Computed values

The Ge_Si–H_i complex in Si-I (charge 0, spin 1/2, about C3v symmetry, nucleus: Si with 1 H at 1.58 Å and 3 Si at 2.32 Å, 3.29 Å from the atom with the most spin) was studied in HSE06 (remark: this charge is never the stable one; probably depends on the cell's size), where its site spin magnetisation (Voronoi-cell integration) equals 0.131 electrons, its s-orbital spin population in the atom's PAW sphere equals 0.011 electrons, its l = 1 component of the spin population in the atom's PAW sphere equals 0.059 electrons and its d-projected spin magnetization within the atom's PAW sphere equals -0.001 electrons.